Compound	Space group	Case	Functional	Remark	Result
EtI adsorbed on bare Ru(0001)	-	coverage 0.99 per nm², intact	rev-vdW-DF2	at best metastable, as a reacted form is lower in r2SCAN+rVV10	length of the shortest adsorbate-to-surface I-Ru bond 2.69 Å
gas-phase As⁻ formation from As(NH2)⁻ by NH2 elimination	-	-	ωB97M-V//ωB97X-D3(BJ)	not checked against measurements	reaction energy for dissociation at 0 K 2.56 eV
(111) surface of silicon with one H atop every top-layer Si atom	-	etch step (*Si)2SiF2 + F(g) → (*Si)SiF3 + *Si• (F• breaking the Si-Si back bond; once the site has reacted with 1 HF), 1.15 nm² cell	rev-vdW-DF2//r²SCAN+rVV10	not checked against measurements; its electronic state is in doubt; the path was followed in a higher electronic state	reaction energy with the separated reactants as the zero of energy -4.17 eV
bilayer of α-In2Se3-type Ga2S3 (fourfold side down) sliding from AbBcA BcCaB to AbBcA CaAbC stacking	-	sites lettered from the bottom, anions in capitals	optB86b-vdW	not checked against measurements; sensitive to the choice of valence shells	interlayer binding energy (in AbBcA BcCaB stacking) 20.03 meV/Å²; peak interlayer shear stress (out of AbBcA BcCaB stacking) 361 MPa
N vacancy near the interface of Si3N4 on polar Al0.25Ga0.75N surfaces	-	5.3 Å into the amorphous Si3N4 from interface 2, the N face, (000-1), of Al0.25Ga0.75N against Si3N4, at a site bonded to 3 Si	HSE06	one site in one model	total spin magnetisation in charge state +3 0.00 μB; minimum Si–Si distance across the vacancy (q = +3) 4.91 Å
a free-standing (001) film of 6 cation layers cut from polar orthorhombic (Pca21) HfO2	-	polar axis c, 1×2 cell, with 2 × (OH⁻ added on the positive face and H⁺ added on the negative face), doped with 1 Si for Hf per 52 Å² cell, dopants in the middle layers	one-shot HSE06 on r²SCAN+rVV10 orbitals and geometries	not checked against measurements	energy to dissolve Si, consuming low cristobalite and producing monoclinic HfO2 1.594 eV per Si
YAG (Y3Al5O12)	Ia-3d	Mo in an interstitial position (Mo_i), with the pure elements as reservoirs	HSE06	a lower state may be missing; a hybrid suits this metal reservoir poorly; not checked against measurements	formation energy with the Fermi level at midgap 5.28 eV; favoured charge state with the Fermi energy at the middle of the band gap 3 e; formation energy at the VBM for charge state +5 -8.17 eV; formation energy at the VBM for charge state +4 -6.80 eV; formation energy at the VBM for charge state +3 -4.16 eV; formation energy at the VBM for charge state +2 -0.23 eV
gas-phase dissociative ionization e⁻ + nPrOH → nPr⁺ (rearranged) + OH + 2 e⁻	-	parent molecule: 1-propanol	ωB97M-V//ωB97X-D3(BJ)	-	thermodynamic energy threshold E_thr at 0 K 11.06 eV
MgO(100) (clean surface)	-	N atom (bonded to 2 H and N, and to Mg of the surface; one of 2 alike) of intact adsorbed N2H4, coverage 0.71 per nm²	r²SCAN ΔSCF on r²SCAN+rVV10 geometries	not checked against measurements	N 1s BE shift (reference: N attached to N and 2 H in N2H4 vapor) -0.18 eV; N 1s BE shift due to initial-state effects (ref. N bound to 2 H and N in N2H4 vapour) 1.22 eV; N 1s final-state shift vs. N with 2 H and one N as nearest neighbors in N2H4 vapor -1.40 eV
H interstitial at the asymmetric Σ75 (3 -4 0)/(2 -11 10) grain boundary in bcc Mo (52.2°)	-	site ranked 3 of 210 from the most stable by a learned potential, 0.67 solute atoms per nm²	r²SCAN	-	d_min(H-Mo) 1.93 Å; net Bader charge of the H solute atom -0.44 e; hydrogen solute atomic volume from Voronoi tessellation 12.3 Å³
Sr and Sn co-doped wurtzite AlN (4.17% and 4.17% of cation sites, respectively)	-	stress-free, one quasi-random Al44Sr2Sn2N48 cell, single domain	GGA-PBEsol	the same calculation in r2SCAN+rVV10 missed its lab check	piezoelectric coefficient d33 6.9 pm/V; piezoelectric coefficient d31 -2.8 pm/V; piezoelectric coefficient d15 -4.0 pm/V; d33,f of a substrate-clamped film along the c axis 5.01 pm/V
C2H4/NiAl(110) with mixed Al/Ni termination	-	-	detailed balance with unit sticking on r²SCAN+rVV10//rev-vdW-DF2	the same calculation in rev-vdW-DF2 missed its lab check on binding energies	log10 k_des (s⁻¹) at 200 °C 9.7; log10 k_des (s⁻¹) at 300 °C 10.7; log10 k_des (s⁻¹) at 400 °C 11.4
Ti substituting for Ir at the Σ3 (111)[1-10] symmetric tilt grain boundary in CsCl-type IrAl	-	one solute atom per 0.62 nm²	r²SCAN	not checked against measurements	min E_seg vs. substitutional solute in bulk IrAl (E_seg < 0: segregation favored) -0.95 eV
the gas-phase dissociative ionization e⁻ + Ru(CO)3(NMe3) → Ru(CO)2(NMe3) + CO⁺ + 2 e⁻	-	-	B2GP-PLYP-D3(BJ)//ωB97X-D3(BJ)	not checked against measurements	thermodynamic energy threshold E_thr at 0 K 15.77 eV
a-SiO_x with x = 1.75 (simulation cell: Si40O70)	-	reaction Si-O + NH3 → Si-NH2 + H-O of one molecule with one Si-O bond, at one 1.63 Å bond picked for a low transition state, with the attacked Si bonded to 4 O, and the leaving O to 2 Si at an angle of 137° to the bond	PBE0-D3(BJ) on r²SCAN+rVV10 geometries	not checked against measurements; the glass is a bond-switching model	E(pre-reaction complex) − E(empty glass) − E(free molecule) -0.60 eV
an isolated pair of neutral Ga and Rb atoms	-	lowest electronic state found, relative to the separate atoms	scalar-relativistic CCSD(T)	not checked against measurements	two-body interaction energy at 0.4 Å separation 3504.6 eV; two-body interaction energy at 0.45 Å separation 2503.2 eV; two-body interaction energy at 0.5 Å separation 1829.3 eV; two-body interaction energy at 0.6 Å separation 1048.2 eV; two-body interaction energy at 0.7 Å separation 579.6 eV; two-body interaction energy at 0.8 Å separation 337.3 eV
pseudomorphic Nb on Al(111)	-	2 monolayers	r²SCAN+rVV10	-	work function (WF) 4.94 eV; shortest bond from the contact layer to a substrate Al atom 2.85 Å; unsigned Hirshfeld spin moment per atom in the outermost layer 0.00 μB; d-band center of the top layer relative to the Fermi level 0.88 eV
amorphous Al2O3 film surface with an areal OH density of 7.2/nm²	-	MoO2Cl2 adsorbed on a full inhibitor layer of iodoethane (bound by EtI + H* → C2H5* + HI; 4.5 per nm²), less one molecule per cell,, 1.11 nm² cell	transition-state theory on ωB97M-V//r²SCAN+rVV10	not checked against measurements; one patch of a glass that a learned potential made; the slab has a lower form; with estimated vibrations	Arrhenius desorption activation energy of the intact molecule at 400 °C 1.21 eV; lg(k_des/s⁻¹), molecular desorption, T = 250 °C 6.2; lg(k_des/s⁻¹), molecular desorption, T = 400 °C 8.8; lg(k_des/s⁻¹), molecular desorption, T = 550 °C 10.4
α-quartz SiO2(0001) with a geminal silanol density of 9.7 nm⁻²	-	etch step (*O)Si(OH)3 + HF(g) → *OH + SiF(OH)3(g) (HF breaking the last Si-O back bond; once the site has reacted with 1 H2O), 1.44 nm² cell	r²SCAN+rVV10	-	zero-point energy term ΔZPE in the reaction barrier from the adsorbed state -0.05 eV; zero-point vibrational energy (ZPVE) contribution to the transition state energy relative to isolated reactants 0.04 eV; ZPE correction to the reactant adsorption energy 0.09 eV; ZPVE term in ΔEr (sep. reactants → sep. products) 0.04 eV
reaction Cu(P(CH3)3)(Cp)* → Cu(P(CH3)3)* + (Cp)* on Al-terminated θ-CuAl2(001)	-	-	rev-vdW-DF2	the saddle has no imaginary mode on a rigid slab	Cu-C bond length in the transition state (breaking bond) 2.60 Å; net charge on the adsorbate at the saddle point (Bader partitioning) -1.26 e; ΔE_ZPE‡ for the forward reaction -0.01 eV
the gas-phase dissociative ionization e⁻ + CF2Cl2 → CF2Cl + Cl⁺ + 2 e⁻	-	-	CCSD(T)//ωB97X-D3(BJ)	-	thermodynamic energy threshold E_thr at 0 K 16.34 eV
atomic H adsorbed on aminated monoclinic HfO2(001), with 3.8 bridging NH2 and 3.8 bridging OH per nm²	-	coverage 0.95 per nm²	r²SCAN+rVV10	not checked against measurements; a self-trapped state could be lower; the gap nearly closes, so it's sensitive to the cell and method; the surface is metastable, as it has a lower form; a bond of the surface opens	energy of adsorption, negative when adsorption is favorable -0.49 eV; adsorption energy relative to ½ H2 1.85 eV
amorphous Ga-Zn oxide (Ga:Zn = 1:1)	-	O atom (bonded to 1 Ga and 2 Zn; 2.67 Å from the defect) at interstitial H (charge -1; as H on metal; nearest metals Zn at 1.6 Å, Zn at 1.9 Å, Ga at 2.2 Å, Ga at 3.0 Å and Ga at 3.1 Å)	r²SCAN	not checked against measurements; a learned potential made the glass; usually not the lowest form at this charge; without the cell's charged background, about 0.2 eV higher per unit of positive charge; with the core hole its sign may differ	initial-state contribution to the O 1s binding energy shift from the average over O atoms in the defect-free film -0.38 eV; O 1s binding energy shift in the initial-state approximation, relative to the same atom without the defect -0.10 eV
elementary step cyclo[CCHCHCHCH]* → cyclo[CCCHCHCH]* + H* on the Al/Co-terminated CoAl(110) surface	-	-	RPBE//rev-vdW-DF2	not checked against measurements	ΔE of reaction with adsorbates at infinite separation -0.54 eV